Relaxed structures from a DFT study of these cases:
- solid Gd(C10H10F7O2)3(bipy) (C10H10F7O2 has SMILES CC(C)(C)C(=O)C=C([O-])C(F)(F)C(F)(F)C(F)(F)F); molecular crystal, hypothetical packing copied from the Dy analogue
- gaseous Gd(C10H10F7O2)3(bipy) (C10H10F7O2 has SMILES CC(C)(C)C(=O)C=C([O-])C(F)(F)C(F)(F)C(F)(F)F); hypothetical packing copied from the Dy analogue

They can include metastable forms, forms that only their symmetry keeps from distorting, and reference structures, such as a clean host or a free molecule. Many lattices were held, and may come from another functional.

The crystal (GdC40H38N2O6F21), relaxed in rev-vdW-DF2 with the lattice free:
{"group": "P2_1/c", "cell": {"a": 13.597, "b": 20.434, "c": 17.681, "beta": 109.8}, "sites": [["C", "4e", 0.003, 0.0926, 0.5316], ["C", "4e", 0.0072, 0.0339, 0.2977], ["C", "4e", 0.0076, 0.0763, 0.3592], ["C", "4e", 0.0354, 0.6951, 0.0538], ["C", "4e", 0.0436, 0.2135, 0.7537], ["C", "4e", 0.0744, 0.626, 0.0433], ["C", "4e", 0.082, 0.5837, 0.1168], ["C", "4e", 0.1076, 0.0256, 0.277], ["C", "4e", 0.1375, 0.2098, 0.1904], ["C", "4e", 0.1387, 0.127, 0.985], ["C", "4e", 0.1438, 0.5473, 0.782], ["C", "4e", 0.1505, 0.2326, 0.7483], ["C", "4e", 0.1515, 0.0068, 0.0157], ["C", "4e", 0.1601, 0.6859, 0.3756], ["C", "4e", 0.1751, 0.6218, 0.3549], ["C", "4e", 0.1823, 0.6307, 0.0339], ["C", "4e", 0.1978, 0.1717, 0.7234], ["C", "4e", 0.215, 0.0689, 0.015], ["C", "4e", 0.2235, 0.7348, 0.3622], ["C", "4e", 0.2247, 0.2477, 0.3324], ["C", "4e", 0.2384, 0.1739, 0.6591], ["C", "4e", 0.2611, 0.5579, 0.7932], ["C", "4e", 0.2728, 0.0609, 0.9545], ["C", "4e", 0.2787, 0.1184, 0.6345], ["C", "4e", 0.2899, 0.0831, 0.1004], ["C", "4e", 0.2994, 0.7181, 0.3291], ["C", "4e", 0.3099, 0.6527, 0.3094], ["C", "4e", 0.3131, 0.1251, 0.5597], ["C", "4e", 0.3376, 0.6928, 0.6029], ["C", "4e", 0.3686, 0.0947, 0.9664], ["C", "4e", 0.3886, 0.6313, 0.2737], ["C", "4e", 0.4275, 0.0852, 0.9167], ["C", "4e", 0.43, 0.145, 0.5812], ["C", "4e", 0.4354, 0.6472, 0.628], ["C", "4e", 0.4556, 0.5457, 0.2196], ["C", "4e", 0.4606, 0.6748, 0.2602], ["C", "4e", 0.4622, 0.6153, 0.5572], ["C", "4e", 0.47, 0.1523, 0.2764], ["C", "4e", 0.4724, 0.0865, 0.2975], ["C", "4e", 0.4791, 0.136, 0.5141], ["F", "4e", 0.0873, 0.5799, 0.7138], ["F", "4e", 0.0894, 0.0466, 0.199], ["F", "4e", 0.1272, 0.5765, 0.8467], ["F", "4e", 0.1899, 0.0624, 0.3256], ["F", "4e", 0.253, 0.6613, 0.5528], ["F", "4e", 0.2544, 0.1718, 0.5069], ["F", "4e", 0.2783, 0.6227, 0.7863], ["F", "4e", 0.2869, 0.5251, 0.7361], ["F", "4e", 0.2983, 0.0668, 0.5188], ["F", "4e", 0.3154, 0.7105, 0.6695], ["F", "4e", 0.3242, 0.5378, 0.8665], ["F", "4e", 0.3541, 0.7479, 0.5668], ["F", "4e", 0.3891, 0.5669, 0.5249], ["F", "4e", 0.4177, 0.6, 0.6762], ["F", "4e", 0.4205, 0.1669, 0.446], ["F", "4e", 0.4237, 0.6625, 0.9614], ["F", "4e", 0.4396, 0.2099, 0.6025], ["F", "4e", 0.4475, 0.6625, 0.4984], ["F", "4e", 0.4811, 0.1849, 0.8274], ["F", "4e", 0.487, 0.0721, 0.4975], ["F", "4e", 0.4892, 0.1094, 0.6464], ["Gd", "4e", 0.2464, 0.01, 0.7676], ["H", "4e", 0.0094, 0.2443, 0.2748], ["H", "4e", 0.0111, 0.6985, 0.8055], ["H", "4e", 0.0128, 0.1226, 0.5854], ["H", "4e", 0.0263, 0.5442, 0.9586], ["H", "4e", 0.0336, 0.7258, 0.0019], ["H", "4e", 0.044, 0.1948, 0.443], ["H", "4e", 0.0517, 0.1724, 0.7953], ["H", "4e", 0.0799, 0.1017, 0.3921], ["H", "4e", 0.0806, 0.086, 0.526], ["H", "4e", 0.0851, 0.118, 0.9234], ["H", "4e", 0.0881, 0.7189, 0.1087], ["H", "4e", 0.0893, 0.223, 0.1284], ["H", "4e", 0.0917, 0.1329, 0.0247], ["H", "4e", 0.0946, 0.503, 0.4556], ["H", "4e", 0.0987, 0.169, 0.2097], ["H", "4e", 0.1001, 0.6966, 0.402], ["H", "4e", 0.1087, 0.0132, 0.058], ["H", "4e", 0.1284, 0.5814, 0.365], ["H", "4e", 0.1769, 0.6616, 0.9816], ["H", "4e", 0.1809, 0.1732, 0.9855], ["H", "4e", 0.1945, 0.2039, 0.3536], ["H", "4e", 0.2031, 0.5361, 0.5348], ["H", "4e", 0.2117, 0.5822, 0.025], ["H", "4e", 0.2132, 0.1914, 0.1891], ["H", "4e", 0.2146, 0.7142, 0.8774], ["H", "4e", 0.2326, 0.2122, 0.8757], ["H", "4e", 0.2333, 0.2188, 0.6251], ["H", "4e", 0.24, 0.6527, 0.0875], ["H", "4e", 0.246, 0.0831, 0.1425], ["H", "4e", 0.3034, 0.2363, 0.3313], ["H", "4e", 0.3278, 0.1313, 0.1049], ["H", "4e", 0.3498, 0.744, 0.8189], ["H", "4e", 0.3515, 0.0455, 0.1205], ["H", "4e", 0.4014, 0.1253, 0.0192], ["H", "4e", 0.4146, 0.186, 0.2881], ["H", "4e", 0.4194, 0.0667, 0.3262], ["H", "4e", 0.4511, 0.0063, 0.705], ["H", "4e", 0.4627, 0.726, 0.2776], ["N", "4e", 0.2474, 0.6055, 0.3221], ["N", "4e", 0.3873, 0.5673, 0.2537], ["O", "4e", 0.0672, 0.0013, 0.747], ["O", "4e", 0.1677, 0.555, 0.1524], ["O", "4e", 0.198, 0.1199, 0.7631], ["O", "4e", 0.2309, 0.0244, 0.8942], ["O", "4e", 0.2909, 0.0613, 0.6645], ["O", "4e", 0.4058, 0.0516, 0.8522]]}

A free molecule (40 C, 21 F, 1 Gd, 38 H, 2 N and 6 O atoms), relaxed in rev-vdW-DF2:
108
pbc="F F F"
H -5.518 -3.679 -1.733
H -0.123 -3.056 -6.132
H -5.089 -2.877 0.622
H 1.882 -1.824 -5.22
H -3.727 -3.429 -3.431
H -2.098 -3.383 -4.667
H 2.611 -2.955 2.685
H -4.522 1.885 -0.592
H 2.936 3.303 0.143
H -2.868 -1.824 1.131
H 1.778 -0.961 -2.87
H 1.548 -4.427 3.964
H 0 -4.912 3.229
H 0.093 -4.572 4.977
H -1.963 -3.239 3.158
H -1.719 -1.559 3.693
H -1.738 -2.886 4.892
H 0.474 -2.166 5.792
H 0.555 -0.826 4.615
H 1.898 -1.994 4.733
H -1.483 1.857 -4.088
H -2.221 0.257 -4.291
H -2.88 1.655 -5.188
H -4.533 -0.236 -3.298
H -5.16 1.114 -4.282
H -5.473 1.068 -2.529
H -2.797 3.73 -2.887
H -4.441 3.415 -2.276
H -4.139 3.463 -4.03
H 4.067 0.926 2.627
H 2.571 0.158 3.223
H 3.45 1.328 4.254
H 1.382 2.735 4.547
H 0.444 1.579 3.549
H 0.458 3.308 3.131
H 4.094 3.39 2.036
H 3.454 3.796 3.641
H 2.611 4.379 2.188
F 6.535 -2.813 -0.872
F 6.656 -0.652 -1.252
F 6.678 -1.397 0.808
F -4.939 1.894 4.65
F -3.347 3.334 5.119
F -4.844 3.826 3.599
F 5.488 2.057 -4.662
F 4.989 4.004 -3.785
F 3.617 3.061 -5.22
F 3.822 -3.729 -0.491
F 4.574 -2.966 1.451
F -4.251 0.117 2.503
F -5.084 1.981 1.639
F 1.548 2.853 -3.398
F 2.869 4.046 -2.071
F 4.193 -1.422 -1.708
F 4.292 -0.287 0.205
F -2.496 3.194 2.433
F -2.286 1.386 3.712
F 3.4 0.843 -3.514
F 4.689 1.898 -2.041
O 1.752 -1.73 -0.291
O -1.91 0.544 0.988
O 1.187 1.009 -1.517
O -0.312 -1.837 1.566
O -1.648 0.698 -1.763
O 1.025 0.818 1.242
C -4.564 -3.226 -1.459
C -0.12 -2.661 -5.114
C -4.333 -2.783 -0.158
C 0.988 -1.983 -4.616
C -3.558 -3.084 -2.412
C -1.231 -2.84 -4.293
C 1.917 -2.52 1.97
C -3.539 1.422 -0.545
C 2.277 2.444 0.072
C -3.103 -2.195 0.131
C 0.938 -1.501 -3.309
C -2.343 -2.49 -2.046
C -1.211 -2.325 -2.991
C 2.384 -2.241 0.691
C -3.028 1.085 0.703
C 1.926 1.994 -1.198
C 0.553 -2.346 2.342
C -2.802 1.218 -1.747
C 1.831 1.802 1.257
N -2.138 -2.041 -0.787
N -0.133 -1.66 -2.52
C 0.461 -4.259 3.986
C -1.423 -2.603 3.876
C 0.804 -1.887 4.778
C -2.44 1.334 -4.23
C -4.725 0.849 -3.305
C -3.717 3.152 -3.061
C 3.153 1.091 3.22
C 1.072 2.48 3.521
C 3.166 3.527 2.613
C 6.15 -1.595 -0.421
C -4.106 2.821 4.119
C 4.472 2.827 -4.198
C 3.834 -2.626 0.336
C -3.905 1.336 1.947
C 2.504 2.76 -2.415
C 4.595 -1.479 -0.404
C -3.178 2.173 3.045
C 3.759 2.074 -3.031
C 0.094 -2.784 3.742
C -3.418 1.64 -3.09
C 2.317 2.252 2.642
Gd -0.192 -0.425 -0.286

A free molecule (40 C, 21 F, 1 Gd, 38 H, 2 N and 6 O atoms), relaxed in rev-vdW-DF2:
108
pbc="F F F"
H -3.597 -5.665 0.266
H -2.107 -2.252 6.172
H -3.113 -4.405 -1.866
H -0.794 -0.116 5.887
H -3.022 -4.614 2.439
H -2.801 -3.512 4.149
H -3.919 3.146 -0.601
H 1.84 -4.049 -1.522
H 3.216 3.169 0.498
H -2.049 -2.137 -1.689
H -0.246 0.641 3.564
H -3.758 3.655 -2.854
H -5.219 2.741 -2.377
H -4.675 2.736 -4.068
H -5.161 0.173 -2.313
H -3.701 -0.687 -2.881
H -4.714 0.218 -4.041
H -2.643 1.464 -4.802
H -1.624 0.616 -3.596
H -1.664 2.398 -3.64
H 2.163 -2.941 2.979
H 0.584 -3.748 2.923
H 2.05 -4.695 3.305
H 0.017 -5.348 0.999
H 1.442 -6.302 1.496
H 1.265 -5.781 -0.198
H 3.937 -3.468 1.177
H 3.57 -4.633 -0.121
H 3.76 -5.201 1.557
H 0.128 4.987 -0.704
H -0.622 3.779 -1.78
H 0.236 5.19 -2.474
H 1.696 3.699 -3.866
H 0.875 2.244 -3.22
H 2.65 2.389 -3.119
H 2.669 5.14 -0.522
H 2.747 5.36 -2.284
H 3.707 4.078 -1.518
F -0.861 3.429 3.814
F -0.145 3.8 1.765
F -0.37 5.469 3.164
F 3.953 -2.072 -3.513
F 3.827 -0.095 -4.467
F 3.074 -0.378 -2.424
F 5.523 -1.268 1.783
F 5.516 0.773 0.965
F 3.823 -0.578 0.581
F -3.462 2.614 3.147
F -4.465 3.808 1.573
F -0.268 -2.435 -3.997
F 1.589 -3.621 -3.76
F 4.125 2.65 2.553
F 2.565 1.783 3.869
F -2.29 5.302 1.155
F -2.994 5.263 3.261
F 1.062 -0.164 -4.276
F 1.988 -1.748 -5.514
F 3.241 -0.706 3.248
F 5.033 0.5 3.737
O -1.788 1.529 1.38
O 0.291 -1.1 -1.636
O 1.258 0.761 1.705
O -2.129 0.402 -1.136
O 0.878 -2.01 0.917
O 0.491 1.738 -0.754
C -3.146 -4.672 0.291
C -1.839 -1.886 5.18
C -2.879 -3.981 -0.889
C -1.117 -0.705 5.028
C -2.825 -4.08 1.51
C -2.223 -2.594 4.045
C -3.196 2.367 -0.378
C 1.385 -3.166 -1.08
C 2.373 2.487 0.459
C -2.287 -2.723 -0.798
C -0.811 -0.277 3.738
C -2.238 -2.808 1.524
C -1.87 -2.108 2.78
C -2.682 2.307 0.916
C 0.883 -2.191 -1.931
C 2.192 1.61 1.521
C -2.881 1.401 -1.368
C 1.339 -3.036 0.339
C 1.454 2.557 -0.623
N -1.968 -2.153 0.373
N -1.175 -0.958 2.643
C -4.327 2.728 -3.023
C -4.312 0.217 -3.015
C -2.272 1.488 -3.765
C 1.654 -3.87 2.691
C 1.101 -5.479 0.847
C 3.372 -4.38 0.932
C 0.241 4.449 -1.658
C 1.702 2.949 -3.059
C 2.741 4.606 -1.482
C -0.906 4.286 2.77
C 3.191 -0.959 -3.641
C 4.74 -0.197 1.501
C -3.249 3.288 1.967
C 1.003 -2.415 -3.45
C 3.221 1.619 2.666
C -2.367 4.532 2.289
C 1.793 -1.313 -4.227
C 4.05 0.301 2.804
C -3.465 1.484 -2.786
C 1.867 -4.189 1.207
C 1.562 3.651 -1.695
Gd -0.421 -0.101 0.353
